First-principles data

Calculations on Cd2PI [R3m] with PBE+D3(BJ) yield a theoretical E_gap (HOMO-LUMO) of 0.132 eV.

With PW91, we obtain for a neutral Sb monovacancy (site 2 of 7) in Al₃Ga₄Sb₇ [Cm, #8] (42-atom supercell) a theoretical E_gap (HOMO-LUMO) of 0.000 eV.

With optB88-vdW, we obtain for a neutral S-on-W antisite in WMo3S7Se [P3m1] (48-atom cell) a theoretical E_gap (HOMO-LUMO) of 0.188 eV.

With PBE, we obtain for a neutral Br monovacancy in vacancy-ordered double perovskite rubidium hexabromotellurate(IV) (36-atom supercell) a theoretical E_gap (HOMO-LUMO) of 0.480 eV.

With PBE, we obtain for Br substituting for S (site 2 of 2) in Cd₃SSeTe [P3m1, #156] (1 out of 6) a theoretical E_gap (HOMO-LUMO) of 0.000 eV.

Calculations on a neutral Ga monovacancy in ordered CuIn₀.₅Ga₀.₅O₂ [C2/m, #12] (32-atom supercell) with r2SCAN yield a theoretical E_gap (HOMO-LUMO) of 0.000 eV.

Calculations on Ba substituting for K in CuH₃K [I4/mcm, #140] (1 out of 8) with PBEsol yield a theoretical E_gap (HOMO-LUMO) of 0.000 eV.

With vdW-DF2, we obtain for PbSSeSn [R3m, #160] a theoretical E_gap (HOMO-LUMO) of 0.094 eV.

With rev-vdW-DF2, we obtain for Ta substituting for Mo in ordered W₀.₅Mo₀.₅S₀.₅Te₁.₅ [P3m1, #156] (1 out of 4) (remark: doubtful: the moment doesn't fit the electron count, so bands are partly filled on this k-mesh) a theoretical E_gap (HOMO-LUMO) of 0.000 eV.

With optB88-vdW, we obtain for a neutral Cu interstitial defect in ordered Ge₀.₁₂₅Si₀.₈₇₅ [R3m, #160] (32-atom supercell) a theoretical E_gap (HOMO-LUMO) of 0.000 eV.

Calculations on Si substituting for In in zinc blende indium monoarsenide [F4̄3m, #216] (x_Si = 12.5%) with PBEsol yield a theoretical E_gap (HOMO-LUMO) of 0.000 eV.

Calculations on diantimony trisulfide [R3̄m, #166] (+1.5% biaxial strain in the (0001) plane) with LDA yield a theoretical E_gap (HOMO-LUMO) of 0.029 eV.